DFT results

| formula | symmetry | system | functional | surface energy γ [J/m^2] |
|---|---|---|---|---|
| MgSc2Sn2(100) | No. 127 | t_film = 7.4 Å | PET-MAD-S 1.6 (machine-learned potential) | 1.21 |